Simulation summary

Formula  Space group  System  Functional  Remark  E_f [eV per atom]  experiment
La4Pd3Rh  P-1, No. 2  P1-ordered, unlike-pair fraction 25%  HSE06  doubtful: it includes the strain energy of another functional's geometry  -1.0  -
KPtO6I  P312, No. 149  -  TM  -  -0.8  -
CaMg2Hf9C3  P-3m1, No. 164  -  MACE-MPA-0 (machine-learned potential)  -  -0.2  -
CoPdSi2  P21  -  MACE-MPA-0 (machine-learned potential)  -  -0.4  -
arsenic monosulfide  Fm-3m, No. 225  -  LDA  doubtful: it includes the strain energy of another functional's geometry  0.1  AsS (realgar, P21/c): formation enthalpy = -30.9 kJ/mol (298.15 K)
Ba2SnZr3O9  P4/mmm, No. 123  -  r2SCAN  -  -3.3  -
Fe3Ni  Pm-3n, No. 223  -  r2SCAN  -  0.0  -
Co2Ir3Al4  Pmmm, No. 47  -  r2SCAN  doubtful: it includes the strain energy of another functional's geometry  -0.4  -
PdNiSn  P4/nmm, No. 129  -  r2SCAN  -  -0.3  -
C28H14F2N4  P-1, No. 2  -  rVV10  -  -0.1  -
H5NCl2  Imm2, No. 44  -  HSE06+D3(BJ)  -  -0.7  -
ordered Al0.25Ga0.75SnS  Pm, No. 6  -  LDA  doubtful: it includes the strain energy of another functional's geometry  -0.4  -